First-principles data

amorphous In-Zn oxide (In:Zn = 1:3), O atom (bonded to 2 In and 2 Zn; 3.80 Å from the defect) at an O vacancy holding one H (charge -1; as H on metal; the missing O was bonded to 1 In and 3 Zn; nearest metals Zn at 1.9 Å, Zn at 2.0 Å, Zn at 2.1 Å, In at 2.2 Å and Zn at 3.1 Å) by HSE06 on r2SCAN geometries (remark: such values missed their lab check; a learned potential made the glass; it may ionize in a larger cell; metals trap two of the electrons, and in HSE06 such forms are almost never as stable as charge +1) → ¹⁷O NMR quadrupolar coupling parameter C_Q 3.64 MHz
a-In-Ga-O (cation ratio In:Ga = 2:1), O atom (bonded to 3 In and 1 Ga at 1.89 to 2.41 Å), sample 3, generated by quenching, no defect introduced by r2SCAN with semicore states (remark: such values missed their lab check; a learned potential made the glass) → ¹⁷O NMR quadrupolar coupling parameter C_Q 2.87 MHz
a-In–Ga–Zn–O with cation ratio In:Ga:Zn = 1:4:1, O atom (bonded to 3 Ga and 1 Zn; 2.97 Å from the defect) at an O vacancy holding one H (charge -1; as H on metal; the missing O was bonded to 1 In, 2 Ga and 1 Zn; nearest metals Zn at 2.1 Å, In at 2.2 Å, Ga at 2.2 Å, Ga at 2.8 Å and Zn at 3.1 Å) by HSE06 on r2SCAN geometries (remark: such values missed their lab check; a learned potential made the glass; it may ionize in a larger cell; metals trap two of the electrons, and in HSE06 such forms are almost never as stable as charge +1) → ¹⁷O NMR quadrupolar coupling parameter C_Q -3.61 MHz
amorphous In-Ga oxide (In:Ga = 1:5), O atom (bonded to 3 Ga at 1.86 to 1.94 Å), defect-free, quenched sample 3 by LAK on r2SCAN geometries (remark: such values missed their lab check; a learned potential made the glass) → ¹⁷O NMR quadrupolar coupling parameter C_Q 4.69 MHz